C1 Ge1 Si2 [P3m1, trigonal] was studied in r²SCAN, where its density of states within about 0.4 eV of the Fermi level equals 0.129 states/eV per atom.
TiIrO4 [Cmmm] was studied in PBEsol+U, where its density of states within about 0.2 eV of the Fermi level equals 0.377 states/eV per atom.
The (11-20) surface of MgCdZnO3 [P3m1] (10.1 Å film) was studied in PBE, where its ionization energy equals 5.58 eV.
β-Sn₃N₄ was studied in PBE (remark: doubtful: it includes the strain energy of another functional's geometry), where its formation energy equals 0.33 eV per atom.
Within PBEsol, SnSi3 [Fmm2] is found to have an elastic Debye temperature of 366.3 K.
Within PBE, Mg on the Al site in Al1 B1 N2 [P3m1, trigonal] (on 1 of 9 sublattice sites) is found to have a lattice constant a of 2.872 Å, a lattice constant c of 4.728 Å, a mean distance from the doped site to its 4 nearest neighbours of 1.944 Å and a change in volume per atom of 1.108 %.
Neutral H in an interstitial position in scheelite LuVO₄ (24-atom cell, chemical potentials of the pure elements) was studied in PBE, where its formation energy equals 0.78 eV.
Within r²SCAN, a (112̄0)-oriented surface of Cd1 Ge1 O3 [R3̄c, rhombohedral] (7.9 Å thick layer) is found to have a mean distance to the nearest neighbour of 1.928 Å, a distance between the film's outermost nuclei of 7.195 Å and a shortest distance between two atoms of 1.795 Å.
A neutral vacancy on the Al sublattice in Mo₂AlC MAX phase (32-atom cell, chemical potentials of the pure elements) was studied in PBE, where its formation energy equals 2.32 eV.
As on the S site (next to 3 Mo) in Mo1 Nb1 S2 Se2 [P3m1, trigonal] (-0.8% biaxial strain in the (0001) plane, 1/8 doping) was studied in LDA (remark: doubtful: it includes the strain energy of another functional's geometry), where its substitution energy equals 2.06 eV.
In the lab, bulk Pb1 Se1 (cubic, Fm-3m) shows a band gap of 0.28 eV. Within PW91, a sheet of Pb1 Se1 [Cmcm, orthorhombic] (1 monolayer) is found to have a theoretical band gap of 1.24 eV.
Within PBEsol, Ge1 Mg4 N8 Si2 Sn1 [P1, triclinic] is found to have a formation energy of -0.90 eV per atom.